Relaxed structures from a DFT study of Cu on Al's site at the Al core of the 30° Shockley partial in AlSb (F-43m)

They can include metastable forms and reference structures, such as a clean host or a free molecule. Learned potentials proposed many of the starting structures, and made any amorphous part.

The defect in the perfect supercell (Al287CuSb288), relaxed in r2SCAN:
576
Lattice="22.7057 -21.4071 0 22.7057 21.4071 0 0 0 17.4789" pbc="T T T"
Sb 22.708 -18.731 0.001
Al 25.23 -17.842 0.001
Sb 17.661 -15.163 0.001
Sb 25.227 -15.166 0.001
Al 20.184 -14.271 0.001
Al 27.75 -14.277 0.001
Sb 12.613 -11.6 0
Sb 20.183 -11.595 0.001
Sb 27.746 -11.602 0.003
Al 15.136 -10.706 0
Al 22.707 -10.703 0.001
Al 30.27 -10.713 0.001
Sb 15.138 -8.03 0
Sb 22.712 -8.027 0
Al 10.089 -7.141 0
Al 17.662 -7.136 0
Al 25.238 -7.138 -0.001
Sb 10.092 -4.465 -0.001
Sb 17.663 -4.46 0
Sb 25.239 -4.462 -0.001
Sb 40.373 -4.444 -0.002
Al 5.044 -3.574 -0.001
Al 12.615 -3.571 0
Al 20.186 -3.566 0
Sb 5.045 -0.898 0
Sb 12.615 -0.895 -0.001
Sb 20.184 -0.889 -0.001
Sb 27.76 -0.9 -0.001
Sb 42.895 -0.887 0.001
Al 0.004 0.001 0.001
Al 7.568 -0.007 0
Al 15.137 0 -0.001
Al 22.709 0 -0.001
Al 37.85 -0.002 0.001
Sb 7.567 2.668 0
Sb 15.135 2.678 -0.002
Sb 22.705 2.677 -0.001
Sb 30.279 2.664 -0.001
Sb 37.846 2.676 0.002
Al 10.089 3.561 0.001
Al 25.229 3.565 -0.001
Al 40.369 3.568 0.001
Sb 10.085 6.235 0.001
Sb 25.225 6.242 -0.001
Sb 32.799 6.233 -0.001
Al 12.605 7.134 0.001
Al 27.749 7.13 -0.001
Al 35.319 7.13 0
Sb 27.747 9.806 -0.001
Al 30.271 10.697 -0.001
Sb 30.271 13.373 -0.001
Sb 25.226 16.943 -0.001
Al 20.187 17.845 0.002
Al 21.446 -17.839 2.185
Sb 21.444 -15.163 2.186
Sb 29.01 -15.17 2.186
Al 16.399 -14.273 2.186
Al 23.967 -14.273 2.186
Sb 16.398 -11.596 2.185
Sb 23.966 -11.597 2.186
Sb 31.532 -11.603 2.186
Al 18.922 -10.703 2.186
Al 26.489 -10.707 2.186
Sb 11.352 -8.032 2.184
Sb 18.925 -8.027 2.185
Sb 26.503 -8.031 2.181
Sb 34.064 -8.034 2.195
Al 13.875 -7.138 2.185
Al 21.449 -7.134 2.185
Al 29.033 -7.145 2.176
Al 36.594 -7.15 2.211
Sb 6.307 -4.467 2.184
Sb 13.878 -4.462 2.184
Sb 21.449 -4.458 2.185
Sb 29.033 -4.469 2.179
Sb 36.59 -4.468 2.199
Al 8.83 -3.574 2.184
Al 16.401 -3.568 2.184
Al 23.975 -3.569 2.183
Al 31.565 -3.592 2.167
Al 39.108 -3.568 2.185
Sb 1.264 -0.894 2.185
Sb 8.831 -0.898 2.185
Sb 16.4 -0.892 2.184
Sb 23.971 -0.893 2.184
Sb 31.55 -0.912 2.179
Sb 39.11 -0.891 2.187
Al 3.786 -0.004 2.185
Al 11.353 -0.005 2.185
Al 18.922 0.005 2.183
Al 26.497 -0.005 2.183
Al 34.074 -0.026 2.174
Al 41.631 0.001 2.185
Sb 3.784 2.671 2.185
Sb 11.352 2.671 2.185
Sb 18.918 2.682 2.18
Sb 26.492 2.671 2.184
Sb 34.066 2.657 2.179
Sb 41.629 2.677 2.186
Al 6.306 3.562 2.185
Al 13.874 3.566 2.184
Al 21.442 3.572 2.183
Al 29.016 3.559 2.183
Al 36.584 3.564 2.186
Sb 13.87 6.243 2.183
Sb 21.437 6.248 2.181
Sb 29.012 6.236 2.184
Sb 36.581 6.241 2.185
Al 8.826 7.13 2.185
Al 23.962 7.135 2.183
Al 31.535 7.127 2.184
Al 16.383 7.158 2.172
Sb 16.37 9.842 2.162
Sb 23.958 9.811 2.181
Sb 31.534 9.804 2.184
Al 11.349 10.7 2.185
Al 18.898 10.717 2.175
Al 26.483 10.699 2.183
Al 34.056 10.699 2.185
Sb 18.89 13.392 2.167
Sb 26.482 13.375 2.181
Al 21.422 14.274 2.175
Al 29.007 14.264 2.183
Sb 21.446 16.949 2.185
Al 23.968 17.837 2.185
Sb 22.706 -18.733 4.37
Al 25.229 -17.842 4.37
Sb 17.66 -15.163 4.37
Sb 25.227 -15.166 4.37
Al 20.183 -14.271 4.37
Al 27.75 -14.276 4.37
Sb 12.613 -11.599 4.37
Sb 20.183 -11.595 4.37
Sb 27.749 -11.6 4.371
Al 15.136 -10.705 4.37
Al 22.706 -10.703 4.371
Al 30.273 -10.71 4.37
Sb 15.139 -8.029 4.37
Sb 22.712 -8.027 4.369
Sb 30.275 -8.035 4.371
Al 10.088 -7.142 4.37
Al 17.663 -7.135 4.37
Al 25.238 -7.138 4.367
Al 32.798 -7.145 4.371
Sb 10.092 -4.466 4.369
Sb 17.664 -4.459 4.37
Sb 25.239 -4.462 4.368
Sb 32.806 -4.468 4.37
Sb 40.369 -4.458 4.371
Al 5.046 -3.573 4.369
Al 12.615 -3.572 4.369
Al 20.188 -3.565 4.37
Al 27.767 -3.576 4.364
Al 35.326 -3.57 4.373
Sb 5.047 -0.897 4.37
Sb 12.616 -0.896 4.369
Sb 20.184 -0.887 4.369
Sb 27.76 -0.899 4.368
Sb 35.326 -0.895 4.372
Sb 42.891 -0.892 4.37
Al 0.002 -0.001 4.37
Al 7.569 -0.006 4.37
Al 15.138 -0.001 4.369
Al 22.71 0.001 4.37
Al 30.286 -0.015 4.364
Al 37.847 -0.001 4.37
Sb 7.568 2.67 4.37
Sb 15.136 2.675 4.368
Sb 22.704 2.678 4.369
Sb 30.279 2.663 4.367
Sb 37.845 2.676 4.371
Al 10.09 3.563 4.37
Al 17.655 3.576 4.364
Al 25.23 3.565 4.37
Al 32.802 3.554 4.365
Al 40.368 3.568 4.37
Sb 10.089 6.238 4.37
Sb 25.224 6.241 4.369
Sb 32.799 6.232 4.367
Sb 17.65 6.256 4.359
Al 12.61 7.132 4.37
Al 20.174 7.142 4.365
Al 27.749 7.129 4.37
Al 35.32 7.132 4.37
Sb 12.61 9.806 4.37
Sb 20.168 9.819 4.361
Sb 27.746 9.806 4.369
Al 15.13 10.702 4.37
Al 22.694 10.705 4.365
Al 30.27 10.695 4.37
Sb 15.142 13.374 4.392
Sb 22.693 13.38 4.361
Sb 30.27 13.372 4.369
Al 17.658 14.273 4.37
Al 25.22 14.268 4.365
Sb 25.229 16.943 4.369
Al 20.184 17.839 4.37
Al 21.445 -17.84 6.555
Sb 21.444 -15.164 6.555
Sb 29.011 -15.168 6.554
Al 16.399 -14.271 6.555
Al 23.966 -14.273 6.555
Sb 16.398 -11.595 6.555
Sb 23.966 -11.597 6.555
Sb 31.534 -11.601 6.555
Al 18.922 -10.702 6.555
Al 26.489 -10.708 6.555
Sb 11.351 -8.033 6.554
Sb 18.927 -8.026 6.555
Sb 26.492 -8.031 6.555
Sb 34.057 -8.034 6.555
Al 13.875 -7.139 6.555
Al 21.452 -7.134 6.555
Al 29.015 -7.142 6.556
Al 36.576 -7.135 6.554
Sb 6.307 -4.467 6.554
Sb 13.878 -4.463 6.554
Sb 21.452 -4.457 6.555
Sb 29.02 -4.466 6.556
Sb 36.585 -4.46 6.556
Al 8.83 -3.574 6.554
Al 16.401 -3.568 6.554
Al 23.978 -3.57 6.555
Al 31.545 -3.577 6.556
Al 39.107 -3.569 6.554
Sb 1.263 -0.894 6.554
Sb 8.831 -0.898 6.554
Sb 16.4 -0.892 6.554
Sb 23.973 -0.893 6.555
Sb 31.543 -0.9 6.556
Sb 39.108 -0.892 6.555
Al 3.786 -0.004 6.554
Al 11.353 -0.005 6.554
Al 18.921 0.007 6.554
Al 26.499 -0.007 6.555
Al 34.063 -0.004 6.556
Al 41.629 0 6.554
Sb 3.784 2.672 6.554
Sb 11.352 2.67 6.554
Sb 18.916 2.686 6.553
Sb 26.493 2.67 6.555
Sb 34.062 2.671 6.555
Sb 41.629 2.676 6.555
Al 6.307 3.563 6.554
Al 13.874 3.565 6.554
Al 21.442 3.572 6.554
Al 29.018 3.556 6.555
Al 36.584 3.567 6.555
Sb 13.872 6.239 6.554
Sb 21.435 6.25 6.553
Sb 29.013 6.234 6.555
Sb 36.582 6.243 6.555
Al 8.828 7.131 6.554
Al 16.393 7.134 6.553
Al 23.961 7.136 6.554
Al 31.537 7.123 6.555
Sb 16.395 9.806 6.553
Sb 23.955 9.812 6.553
Sb 31.534 9.801 6.555
Al 11.351 10.698 6.554
Al 18.914 10.706 6.553
Al 26.482 10.699 6.554
Al 34.056 10.698 6.555
Sb 18.924 13.381 6.553
Sb 26.48 13.375 6.553
Al 21.444 14.272 6.553
Al 29.006 14.264 6.554
Sb 21.447 16.947 6.554
Al 23.968 17.837 6.554
Sb 22.707 -18.733 8.739
Al 25.229 -17.842 8.739
Sb 17.66 -15.163 8.739
Sb 25.227 -15.166 8.739
Al 20.183 -14.271 8.74
Al 27.75 -14.276 8.739
Sb 12.613 -11.599 8.74
Sb 20.183 -11.595 8.74
Sb 27.749 -11.6 8.739
Al 15.136 -10.705 8.74
Al 22.706 -10.703 8.74
Al 30.273 -10.71 8.74
Sb 15.139 -8.028 8.739
Sb 22.712 -8.027 8.742
Sb 30.275 -8.035 8.74
Al 10.088 -7.142 8.739
Al 17.663 -7.135 8.74
Al 25.238 -7.138 8.744
Al 32.799 -7.145 8.74
Sb 10.092 -4.466 8.739
Sb 17.664 -4.459 8.739
Sb 25.239 -4.462 8.743
Sb 32.806 -4.469 8.742
Sb 40.369 -4.458 8.738
Al 5.046 -3.573 8.739
Al 12.615 -3.572 8.739
Al 20.188 -3.565 8.739
Al 27.767 -3.576 8.747
Al 35.327 -3.571 8.739
Sb 5.047 -0.897 8.739
Sb 12.615 -0.896 8.739
Sb 20.185 -0.887 8.739
Sb 27.76 -0.9 8.743
Sb 35.326 -0.895 8.74
Sb 42.891 -0.892 8.739
Al 0.002 -0.001 8.739
Al 7.569 -0.005 8.739
Al 15.138 -0.001 8.739
Al 22.71 0.001 8.739
Al 30.286 -0.015 8.747
Al 37.848 -0.001 8.739
Sb 7.568 2.67 8.739
Sb 15.136 2.675 8.739
Sb 22.705 2.678 8.739
Sb 30.279 2.663 8.743
Sb 37.845 2.676 8.739
Al 10.09 3.563 8.739
Al 17.656 3.576 8.743
Al 25.23 3.565 8.739
Al 32.802 3.553 8.745
Al 40.367 3.568 8.739
Sb 10.089 6.238 8.739
Sb 25.224 6.241 8.739
Sb 32.799 6.232 8.743
Sb 17.65 6.254 8.747
Al 12.61 7.132 8.738
Al 20.174 7.142 8.742
Al 27.749 7.129 8.739
Al 35.319 7.132 8.74
Sb 12.61 9.806 8.738
Sb 20.169 9.818 8.745
Sb 27.746 9.805 8.739
Al 15.131 10.702 8.736
Al 22.694 10.704 8.741
Al 30.27 10.695 8.739
Sb 15.143 13.373 8.714
Sb 22.694 13.38 8.745
Sb 30.27 13.372 8.739
Al 17.658 14.273 8.736
Al 25.22 14.268 8.742
Sb 25.229 16.943 8.738
Al 20.184 17.839 8.738
Al 21.446 -17.839 10.924
Sb 21.444 -15.163 10.924
Sb 29.01 -15.17 10.924
Al 16.399 -14.273 10.924
Al 23.967 -14.273 10.924
Sb 16.398 -11.596 10.925
Sb 23.966 -11.596 10.924
Sb 31.532 -11.603 10.923
Al 18.922 -10.703 10.925
Al 26.489 -10.707 10.924
Sb 11.352 -8.032 10.924
Sb 18.925 -8.027 10.925
Sb 26.503 -8.031 10.93
Sb 34.067 -8.034 10.916
Al 36.598 -7.153 10.898
Al 13.875 -7.139 10.924
Al 21.449 -7.134 10.926
Al 29.034 -7.146 10.936
Sb 6.307 -4.467 10.924
Sb 13.878 -4.462 10.924
Sb 21.45 -4.458 10.925
Sb 29.033 -4.47 10.932
Sb 36.591 -4.471 10.913
Al 8.83 -3.574 10.924
Al 16.401 -3.568 10.924
Al 23.975 -3.569 10.927
Al 31.566 -3.593 10.944
Al 39.108 -3.568 10.924
Sb 1.264 -0.894 10.923
Sb 8.831 -0.898 10.924
Sb 16.4 -0.892 10.924
Sb 23.971 -0.893 10.925
Sb 31.55 -0.913 10.933
Sb 39.109 -0.891 10.922
Al 3.786 -0.004 10.923
Al 11.353 -0.004 10.923
Al 18.922 0.004 10.925
Al 26.497 -0.006 10.927
Al 34.075 -0.028 10.938
Al 41.63 0.001 10.924
Sb 3.784 2.671 10.924
Sb 11.352 2.671 10.923
Sb 18.918 2.682 10.927
Sb 26.492 2.671 10.925
Sb 34.067 2.656 10.932
Sb 41.63 2.677 10.923
Al 6.307 3.562 10.924
Al 13.874 3.567 10.924
Al 21.442 3.571 10.925
Al 29.016 3.559 10.927
Al 36.584 3.564 10.924
Sb 13.87 6.243 10.924
Sb 21.437 6.248 10.926
Sb 29.012 6.236 10.925
Sb 36.581 6.241 10.925
Al 8.826 7.13 10.923
Al 23.962 7.135 10.925
Al 31.535 7.126 10.926
Al 16.384 7.157 10.933
Sb 16.372 9.839 10.942
Sb 23.958 9.811 10.926
Sb 31.534 9.804 10.925
Al 11.349 10.699 10.923
Al 18.899 10.717 10.93
Al 26.483 10.699 10.925
Al 34.056 10.699 10.925
Sb 18.892 13.391 10.938
Sb 26.482 13.375 10.926
Al 21.423 14.273 10.93
Al 29.007 14.264 10.925
Sb 21.446 16.948 10.922
Al 23.968 17.837 10.923
Sb 22.708 -18.731 13.108
Al 25.23 -17.842 13.108
Sb 17.66 -15.163 13.109
Sb 25.227 -15.166 13.109
Al 20.184 -14.271 13.109
Al 27.75 -14.277 13.108
Sb 12.613 -11.6 13.11
Sb 20.183 -11.595 13.109
Sb 27.746 -11.602 13.108
Al 15.136 -10.706 13.11
Al 22.707 -10.703 13.11
Al 30.27 -10.713 13.108
Sb 15.138 -8.029 13.109
Sb 22.712 -8.027 13.11
Sb 30.309 -8.039 13.118
Al 32.864 -7.184 13.149
Al 10.089 -7.141 13.109
Al 17.662 -7.136 13.11
Al 25.239 -7.138 13.112
Sb 10.092 -4.465 13.109
Sb 17.663 -4.46 13.109
Sb 25.239 -4.462 13.111
Sb 32.841 -4.498 13.125
Sb 40.372 -4.445 13.11
Al 5.044 -3.574 13.109
Al 12.615 -3.571 13.109
Al 20.186 -3.566 13.11
Al 27.766 -3.577 13.114
Al 35.382 -3.636 13.146
Sb 5.045 -0.898 13.108
Sb 12.615 -0.895 13.109
Sb 20.184 -0.89 13.11
Sb 27.76 -0.9 13.111
Sb 35.344 -0.936 13.122
Sb 42.895 -0.887 13.107
Al 0.004 0.001 13.108
Al 7.568 -0.007 13.108
Al 15.137 0 13.109
Al 22.709 0 13.11
Al 30.286 -0.014 13.114
Al 37.85 -0.002 13.109
Sb 7.567 2.668 13.108
Sb 15.135 2.677 13.109
Sb 22.705 2.677 13.109
Sb 30.279 2.664 13.111
Sb 37.846 2.676 13.108
Al 10.089 3.561 13.108
Al 17.654 3.58 13.111
Al 25.229 3.565 13.11
Al 32.802 3.553 13.112
Al 40.369 3.568 13.109
Sb 10.086 6.235 13.108
Sb 25.225 6.241 13.109
Sb 32.799 6.232 13.11
Sb 17.648 6.259 13.114
Al 12.605 7.135 13.107
Al 20.173 7.146 13.11
Al 27.749 7.13 13.109
Al 35.32 7.13 13.11
Sb 12.596 9.808 13.114
Sb 20.165 9.822 13.114
Sb 27.747 9.806 13.109
Al 22.69 10.705 13.11
Al 30.271 10.697 13.109
Al 15.087 10.783 13.118
Sb 22.688 13.381 13.114
Sb 30.271 13.373 13.109
Al 17.576 14.287 13.113
Al 25.215 14.267 13.11
Sb 25.226 16.943 13.109
Al 20.186 17.845 13.105
Sb 15.028 13.468 13.152
Al 21.451 -17.833 15.294
Sb 21.447 -15.159 15.294
Sb 29.001 -15.18 15.294
Al 16.399 -14.274 15.294
Al 23.97 -14.27 15.294
Sb 16.398 -11.597 15.294
Sb 23.968 -11.595 15.294
Sb 31.504 -11.629 15.294
Al 18.922 -10.704 15.295
Al 26.493 -10.706 15.295
Al 34.011 -10.717 15.293
Sb 34.193 -8.076 15.297
Sb 11.352 -8.032 15.294
Sb 18.924 -8.028 15.294
Sb 26.505 -8.03 15.295
Al 13.875 -7.139 15.294
Al 21.449 -7.135 15.294
Al 29.036 -7.147 15.295
Cu 36.573 -7.14 15.291
Sb 36.685 -4.576 15.299
Sb 6.306 -4.466 15.293
Sb 13.877 -4.462 15.294
Sb 21.449 -4.459 15.294
Sb 29.035 -4.47 15.295
Al 8.83 -3.573 15.294
Al 16.4 -3.568 15.294
Al 23.975 -3.57 15.294
Al 31.568 -3.594 15.296
Al 39.117 -3.532 15.293
Sb 1.261 -0.896 15.293
Sb 8.83 -0.897 15.293
Sb 16.4 -0.891 15.293
Sb 23.971 -0.893 15.294
Sb 31.55 -0.913 15.295
Sb 39.125 -0.861 15.294
Al 3.783 -0.008 15.294
Al 11.353 -0.003 15.293
Al 18.922 0.005 15.294
Al 26.497 -0.006 15.294
Al 34.075 -0.027 15.295
Al 41.644 0.014 15.294
Sb 3.78 2.667 15.294
Sb 11.352 2.673 15.293
Sb 18.918 2.682 15.293
Sb 26.492 2.671 15.294
Sb 34.067 2.656 15.295
Sb 41.636 2.687 15.294
Al 6.302 3.555 15.294
Al 13.873 3.571 15.293
Al 21.442 3.572 15.293
Al 29.016 3.559 15.294
Al 36.584 3.561 15.294
Sb 13.868 6.248 15.293
Sb 21.437 6.248 15.293
Sb 29.012 6.236 15.294
Sb 36.582 6.239 15.294
Al 8.816 7.112 15.294
Al 23.961 7.136 15.293
Al 31.536 7.127 15.294
Al 16.379 7.17 15.292
Sb 23.957 9.812 15.293
Sb 31.534 9.804 15.294
Sb 16.36 9.854 15.291
Al 18.889 10.725 15.292
Al 26.482 10.699 15.293
Al 34.056 10.699 15.294
Sb 18.872 13.4 15.291
Sb 26.482 13.375 15.293
Al 21.406 14.273 15.293
Al 29.007 14.265 15.294
Sb 21.44 16.949 15.293
Al 23.963 17.835 15.293
Al 32.861 -7.184 17.441
Al 35.381 -3.632 17.445
Sb 15.025 13.471 17.436
Sb 30.307 -8.039 17.473
Sb 32.841 -4.498 17.467
Al 27.766 -3.577 17.475
Sb 35.343 -0.933 17.469
Al 30.286 -0.014 17.476
Al 17.654 3.58 17.475
Al 32.802 3.554 17.477
Sb 17.648 6.26 17.471
Al 20.172 7.146 17.476
Sb 12.594 9.808 17.472
Sb 20.164 9.822 17.471
Al 22.69 10.706 17.476
Al 15.084 10.784 17.462
Sb 22.687 13.381 17.472
Al 17.576 14.289 17.468
Al 25.215 14.268 17.476
